DFT results

[GLLB-SC] S2 Sn1 Zn1, two-dimensional crystal, with the lattice vectors of SnZnSe2: m_e* = 0.19 m₀
[DFT-r2SCAN] In1 O6 Sc1 Zn3 (R3m), +2% uniaxial deformation along [11-20]: m_e* = 0.31 m₀
[PBE+D3(BJ)-ATM] NaLiSe2 (P3m1): m_e* = 0.21 m₀
[DFT-PBE] BaSrZr2O6 (Cmcm), +1.6% biaxial strain in the (001) plane: m_e* = 0.62 m₀
[DFT-PBE] SbPbPO6 (P312), on the lattice of SbPbAsO6: m_e* = 0.37 m₀
[DFT-r2SCAN] PbTiO3 (Amm2): m_e* = 0.90 m₀
[BLYP] Al2 In3 N6 Sc1 (Cm): m_e* = 0.22 m₀
[RPBE] Pb4Mg2Se4TeS (Amm2): m_e* = 0.22 m₀
[rev-vdW-DF2] Ge2 I3 S2 Sb1 (Cmcm), at a pressure of 0.5 GPa: m_e* = 0.21 m₀
[DFT-r2SCAN] Cd1 S3 Zn2 (P3m1), -1.2% uniaxial deformation along [1-100]: m_e* = 0.18 m₀
[PBE+D4] Al2 Ga3 In1 N6 (P3m1), (0001)-plane biaxial strain: +2.25%, cell clamped out of plane: m_e* = 0.16 m₀
[DFT-PBE] Mo1 S3, two-dimensional crystal (remark: doubtful: the cells may differ in a second way, such as a distortion that only some of them made, so their differences needn't come from the stated change): m_e* = 1.64 m₀
[WC] RbNa5S6 (Amm2), +3% biaxial strain in the (010) plane: m_e* = 0.39 m₀
[DFT-PBEsol] ordered Hf0.5Zr0.25Ti0.25Se2 (P-42m) (remark: doubtful: the gap is so narrow that the bands may be inverted): m_e* = 0.09 m₀
[DFT-PBEsol] ordered MgGe0.5Si0.5N2 (P21): m_e* = 0.31 m₀
[DFT-PBEsol] Cd3 Mn1 S4 (Amm2): m_e* = 0.11 m₀
[PW91] Hf1 O4 Si1 (C2), at a pressure of 4 GPa: m_e* = 0.86 m₀
[GFN1-xTB (tight binding)] TiO2-II (Pbcn), +0.8% uniaxial deformation along [001] (remark: doubtful): m_e* = 3.97 m₀ [measured: unstrained TiO2 (anatase, I41/amd): electron mass 1 m_e (single crystal)]
[r2SCAN+rVV10] WMo3S6Te2 (Imm2), +1.5% biaxial strain in the (010) plane: m_e* = 0.49 m₀
[GLLB-SC] Cs2AgBiCl6 double perovskite, -2.4% (111) biaxial strain: m_e* = 0.38 m₀
[DFT-PBEsol] YTaO4 (P-4m2) (remark: doubtful): m_e* = 0.65 m₀
[DFT-PBEsol] In1 O7 Si2 Y1 (C2): m_e* = 0.47 m₀
[DFT-PBE] Al3 As2 P1 (Cc) (remark: doubtful): m_e* = 0.32 m₀
[DFT-PBEsol] Ga2 In1 O6 Sc1 (R3), -0.75% (0001) biaxial strain: m_e* = 0.30 m₀